DFT results

| Compound | Space group | Theory | Remark | Maximum zone-center phonon frequency (no LO-TO splitting) [cm-1] |
|---|---|---|---|---|
| tetragonal TiTa<sub>2</sub>Nb<sub>3</sub> | P4/mmm | PET-OMAD-S (machine-learned potential) | without LO-TO splitting | 216 |